At the DFT (LDA) level, a (10-11)-oriented surface of Co3Ge2 in R-3m, #166 (4.2 Å film) shows an average DOS within approximately ±0.2 eV of the Fermi level of 1.115 states/eV per atom, a near-EF spin polarization of -46.96 % and a highest spin moment of any atom of 1.590 Bohr magnetons.
At the DFT (LDA) level, a (100)-cut slab of TiIrAu (about 13 Å thick (on the ordered crystal's own axes), with Pt for the outermost Au) (remark: doubtful) shows an average DOS within approximately ±0.2 eV of the Fermi level of 0.822 states/eV per atom.
At the DFT-HSE06 level, a (100)-oriented surface of Hf4Ru3Ir in I4/mmm, #139 (4.6 Å film) shows an average DOS within approximately ±0.2 eV of the Fermi level of 0.457 states/eV per atom.
According to DFT-PBEsol, PdFeOTe in P4/nmm, #129 has an average DOS within approximately ±0.2 eV of the Fermi level of 0.726 states/eV per atom, a near-EF spin polarization of -35.17 %, a G_VRH of 34.96 GPa, an isotropic Young's modulus in the Voigt–Reuss–Hill (VRH) scheme of 95.03 GPa, a stiffness matrix element C11 of 248.1 GPa and a stiffness matrix element C12 of 159.8 GPa.
According to DFT-r2SCAN, a (110)-oriented surface of RuPt5Pd4 in P4/mmm, #123 (7.7 Å film) (remark: doubtful) has an average DOS within approximately ±0.2 eV of the Fermi level of 1.518 states/eV per atom.
At the DFT-r2SCAN level, WRhPtNi in I-4m2, #119 shows an average DOS within approximately ±0.2 eV of the Fermi level of 0.590 states/eV per atom and an avg. Fermi velocity vF of 4.291 10⁵ m/s.
At the DFT-PBEsol level, a (100)-oriented surface of BaAl2Sn2 in P4/nmm, #129 (7.6 Å film) (remark: doubtful) shows an average DOS within approximately ±0.2 eV of the Fermi level of 0.355 states/eV per atom.
At the DFT-r2SCAN level, TiMo in Pmmn, #59 shows an average DOS within approximately ±0.2 eV of the Fermi level of 0.893 states/eV per atom.
According to DFT-HSE06, the (100) surface of BaZn2AlSn in I4mm (11.5 Å film) has an average DOS within approximately ±0.2 eV of the Fermi level of 0.268 states/eV per atom.
At the vdW-DF-cx level, Pt2Pd7 in P-62m, #189 shows an average DOS within approximately ±0.2 eV of the Fermi level of 2.074 states/eV per atom.
According to DFT-HSE06, a (101)-cut slab of CaY4Pt5 (about 10 Å thick ({510} on the underlying cubic axes)) has an average DOS within approximately ±0.2 eV of the Fermi level of 0.435 states/eV per atom.
At the HSEsol level, a (100)-oriented surface of Ca2LaIr in Pnma, #62 (11.3 Å film) shows an average DOS within approximately ±0.2 eV of the Fermi level of 0.802 states/eV per atom.